{"formula": "Sr2ZnWO6", "sg": "P21/c", "xc": "r²SCAN+rVV10", "bulk modulus [GPa]": 156}
{"formula": "Sr2Mn(PO4)(P2O7)", "sg": "P21/c", "xc": "r²SCAN+U", "remark": "the magnetic order is undecided", "magnetic moment [μB per atom]": 0.2}